formula  space group  case  theory  remark  result
step in which adsorbed IrCl(CO)3 and adsorbed B react to give adsorbed Ir(CO)3 and adsorbed BCl on Ir(111)  -  -  optB88-vdW//rev-vdW-DF2  the same calculation in rev-vdW-DF2 missed its lab check  energy barrier measured from the isolated adsorbed reactants 0.58 eV
excess K atom dissolved in P-doped SiO2 glass with P:Si of 1:8  -  charge q = +1, average of all cells  PBEsol on r2SCAN geometries  not checked against measurements; the glass is a bond-switching model  overall barrier to travel 10 Å from the most stable position 0.95 eV
Cu2O(100) with 5.6×10¹⁴ cm⁻² bridging OH (copper native oxide model)  -  HfCl4 adsorbed on a full inhibitor layer of ethanol (bound by EtOH + OH* → C2H5O* + H2O; 5.6 per nm²), less one molecule per cell,, 1.43 nm² supercell, gas pressure 10 Pa  transition-state theory on rev-vdW-DF2//r2SCAN+rVV10  not checked against measurements; with estimated vibrations  common logarithm of the fraction of sites occupied by the intact molecule at equilibrium at 250 °C, disregarding reactions -7.1
interstitial Cl in amorphous In-Ga-Zn-O with an In:Ga:Zn atomic ratio of 2:2:1  -  charge -1, as a chloride ion, with Cl bonded to In at 2.42 Å, In at 2.58 Å, Zn at 2.62 Å, In at 2.64 Å  r²SCAN  a learned potential made the glass  harmonic frequency of the defect's highest localized mode with the host clamped 351 cm-1; Bader charge q_Bader of that Cl -0.64 e
dissociative attachment process e + GeF3Br → F⁻ + GeF2Br in the gas phase  -  -  ωB97M-V//ωB97X-D3(BJ)  not checked against measurements  thermochemical onset at 0 K 1.78 eV
bare Cu(111)  -  reaction Hf(NEtMe)4 → C12H31HfN4* + H* (by C-H scission; Hf(NEtMe)4 = tetrakis(ethylmethylamido)hafnium) at a full inhibitor layer of acetic acid (bound by AcOH → C2H3O2* + ½ H2; 6.7 per nm²), 1.48 nm² cell  r2SCAN+rVV10  not checked against measurements; a product has no bond to the surface, and might desorb; the inhibitors move aside, over an unknown barrier  ΔE_r for forming the adsorbed products from the non-interacting reactants 1.11 eV
gas-phase reaction Rh(C5Me5)(cod) → Rh(cod) + C5Me5  -  cod: 1,5-cyclooctadiene  ωB97M-V//PBE0-D3(BJ)  not checked against measurements  bond dissociation enthalpy, ΔH_298 385.8 kJ mol⁻¹; reaction Gibbs energy, Δ_rG, at T = 298 K and p = 1 bar 316 kJ mol⁻¹; reaction Gibbs energy, Δ_rG, at T = 500 K and p = 1 bar 269 kJ mol⁻¹; reaction Gibbs energy, Δ_rG, at T = 700 K and p = 1 bar 222 kJ mol⁻¹
the gas-phase dissociation GeMe3(acac) → GeMe3 + acac  -  acac: acetylacetonato  r2SCAN-D4//ωB97X-D3(BJ)  not checked against measurements  BDE(0 K) 3.17 eV
the reaction Al(N(CH3)2)(acac)* → Al(acac)* + N(CH3)2* on Al/Ir-terminated IrAl(110)  -  acac: acetylacetonate  harmonic transition-state theory on optB88-vdW//rev-vdW-DF2  the same calculation in rev-vdW-DF2 missed its lab check on barriers  base-10 logarithm of the forward reaction rate constant in s⁻¹ at 200 °C -0.4; base-10 logarithm of the forward reaction rate constant in s⁻¹ at 300 °C 1.8; base-10 logarithm of the forward reaction rate constant in s⁻¹ at 400 °C 3.4; log10 of the backward rate constant in site⁻¹ s⁻¹ at 300 °C and unit coverages 7.4
Ta-site Mo in amorphous Ru50Ta50  -  avg. over sites  PBEsol on r2SCAN geometries  not checked against measurements; a learned potential made the glass; only 2 sites gave a value; sites were chosen for an easy hop of the host's atom  defect-pair binding energy with a neighbouring V_Ta (positive: attractive, negative: repulsive) -0.02 eV; migration barrier into a neighboring Ta vacancy 1.01 eV
beta-Si3N4  P63/m  Er on Si's site, charge -1, no free-carrier scattering, 1e20 defects/cm³  r2SCAN + T-matrix and Boltzmann transport  this method missed its lab check on dopants that give free carriers; the defect's scattering is probably a little low; this method makes the pure crystal's conductivity far too high  average phonon-defect scattering rate at 2 THz due to force-constant changes only 3.2 ns⁻¹; average phonon-defect scattering rate at 3 THz due to force-constant changes only 44 ns⁻¹; average phonon-defect scattering rate at 4 THz due to force-constant changes only 150 ns⁻¹; average phonon-defect scattering rate at 6 THz due to force-constant changes only 250 ns⁻¹; average phonon-defect scattering rate at 8 THz due to force-constant changes only 190 ns⁻¹; average phonon-defect scattering rate at 12 THz due to force-constant changes only 130 ns⁻¹
2H-WSe2  P6_3/mmc, hexagonal  nearest-neighbor N_Se–Cl_Se pair, 2H, expt. lattice, 0 charge state  r²SCAN  -  mean QTAIM charge q(W) of 3 atoms 1.8 Å from the centre of the defect 1.36 e; mean QTAIM charge q(Se) of 6 atoms 3.5 Å from the centre of the defect -0.56 e; mean QTAIM charge q(Se) of 4 atoms 3.8 Å from the centre of the defect -0.54 e; mean QTAIM charge q(Se) of 2 atoms 3.9 Å from the centre of the defect -0.54 e
COOH adsorbed on Ru(0001) precovered with 1.3 (EtCp) per nm²  -  1.59 nm² cell  RPBE//rev-vdW-DF2  the same calculation in rev-vdW-DF2 missed its lab check on clean surfaces; the clean surface's cell may differ in width  E_ads − E_ads(clean surface), positive if weaker 0.02 eV
t-phase HfO2 (P42/nmc) with 12.5% Gd (cation-site basis) and 3.12% compensating O vacancies (O-site basis)  -  polar-phase (111) in-plane lattice, ε_∥ = -2%, this phase in its lowest-energy epitaxial orientation, single quasirandom Hf28Gd4O62 supercell  r2SCAN+rVV10  this method missed its lab check; the tetragonal cell is distorted, and is tetragonal only on average  mean static relative permittivity at constant strain 29.2; static permittivity normal to the film at fixed strain, with its fourfold axis at about 55° to the film's normal 32.0; ε_min^S (static, smallest principal value) 25.0; intermediate principal component of the static permittivity tensor (clamped) 30.0; largest eigenvalue of the static dielectric tensor at fixed strain 32.7
gaseous GaMe(SMe)  -  name: (methanethiolato)(methyl)gallium  ωB97M-V//ωB97X-D3(BJ)  -  Ga 4p character of the vertically ionized orbital 33 %; Ga 4s character of the vertically ionized orbital 26 %; S 3p character of the vertically ionized orbital 17 %; C 2p character of the vertically ionized orbital 11 %; contribution from outside the free atoms' occupied shells to the orbital emptied by vertical ionisation 8 %; √⟨r²⟩ of the orbital emptied upon vertical ionization 2.0 Å
gas-phase dissociative ionization e⁻ + MoCpCl(CO) → MoCl(CO)⁺ + Cp + 2 e⁻  -  -  ωB97M-V//ωB97X-D3(BJ)  not checked against measurements  thermochemical onset at 0 K 11.69 eV
LaNi2B2C  I4/mmm, tetragonal  r²SCAN geometry  r2SCAN + spin-orbit coupling  -  areal ballistic conductance for transport normal to the (001) plane 0.423 ×10¹⁵ S/m²; areal ballistic conductance for transport normal to the (100) plane 0.671 ×10¹⁵ S/m²; areal ballistic conductance for transport normal to the (110) plane 0.664 ×10¹⁵ S/m²; areal ballistic conductance for transport normal to the (101) plane 0.650 ×10¹⁵ S/m²; areal ballistic conductance for transport normal to the (111) plane 0.655 ×10¹⁵ S/m²
α-cristobalite SiO2(101) with a single-silanol density of 4.9 nm⁻²  -  band of the O-H stretch of OH bonded to Hf and Zr (one mode per cell) at the reacting site after the step Hf-O-H* + ZrCl4 → Hf-O-ZrCl3* + HCl (earlier: HfCl4 binds at O-H and loses Cl as HCl, then H2O replaces the grafted group's Cl with OH, releasing HCl (three times)), lateral cell size 1.6 nm²  rev-vdW-DF2  not checked against measurements; the product may have lower forms  per-cell infrared absorption intensity for light polarized normal to the surface 1.1 km/mol
monoclinic-phase (001) HfO2 on top of a-SiO2  -  O atom (bonded to 2 Si at 1.69 to 1.70 Å and 1 Hf at 2.32 Å; 6.4 Å from the defect's centre; 0.6 Å into the amorphous SiO2 from the interface) at interstitial H (charge +1; 0.4 Å into the amorphous SiO2 from the interface) in a stack  r2SCAN ΔSCF on HSE06 geometries  atoms' shifts narrowly missed their lab check; one small model of the interface; includes this model's interface dipole  O 1s core-level shift relative to the mean binding energy inside the defect-free monoclinic HfO2 2.34 eV
gas-phase dissociative electron attachment e⁻ + SiF2(OtBu) → SiF(OtBu)⁻ + F  -  -  B2GP-PLYP-D3(BJ)//ωB97X-D3(BJ)  not checked against measurements  thermochemical onset at 0 K 4.66 eV
AlN(0001) with 0.75 ML NH2 + 0.25 ML NH3 on the surface Al atoms  -  reaction N-H* + Ru(EtCp)2 → N-Ru(EtCp)* + EtCpH (Ru(EtCp)2 = bis(ethylcyclopentadienyl)ruthenium), 1.00 nm² supercell, gas pressure 10 Pa  transition-state theory on rev-vdW-DF2//r2SCAN+rVV10  this method missed its lab check on sticking probabilities; a lower path may exist; crowded by its periodic images; the polar slab has an unscreened field  activation energy for reaction out of the adsorbed state from the Arrhenius equation at 250 °C 3.34 eV; log10 of the surface reaction rate constant relative to the adsorbed state, k in s⁻¹, T = 250 °C -19.2
Si interstitial impurity inside a free-standing trigonal-prismatic (2H) WS2 monolayer  -  -  HSE  a charge is only barely stable  stable charge state at midgap Fermi level 0.00 e; most positive thermodynamically stable charge 1 e; minimum stable defect charge q_min -1 e
Si  -  Al_i, charge +1, Td symmetry, atom: the defect's Al, with 10 Si as neighbours  HSE06 at r2SCAN's lattice  -  highest single-atom vibrational wavenumber in a 64-site cell with one k-point and all other atoms frozen 285 cm-1
gas-phase dissociative ionization e⁻ + BMeI2 → BMeI⁺ + I + 2 e⁻  -  -  CCSD(T)//ωB97X-D3(BJ)  not checked against measurements  thermochemical onset at 0 K 9.96 eV